formula; space group; system; method; remark; result; experiment
monoclinic Mo4S3Te5; Cm, monoclinic; V_Te⁰ center (site 2 of 5), 24 atoms per supercell, pure elements as reference; MACE-MPA-0 (machine-learned potential); doubtful: it includes the strain energy of another functional's geometry; E_f 2.11 eV; -
(110)-oriented ZnSe surface; -; 11.9 Å thick; PBE; -; ionization energy 5.56 eV; ionisation energy 6.82 eV ((110) face, photothreshold)
(11-20)-oriented wurtzite CdSe surface; P63mc, hexagonal; 6.5 Å thick; PBE; -; EA 3.99 eV; CdSe (P63mc): electron affinity 4.95 eV (approximate value)
(010)-oriented monoclinic SiO2 surface; Cc, monoclinic; 8.8 Å thick; PBE+D3(BJ); -; EA 5.06 eV; SiO2 (amorphous): electron affinity 0.9 eV (298 K)